First-principles data

DFT-r2SCAN gives MgMo5Se8 [#216] a bulk elastic modulus of 107 GPa. PET-OMat-S (machine-learned potential) gives La2Ir3CuZn4 [#115] a bulk elastic modulus of 107 GPa.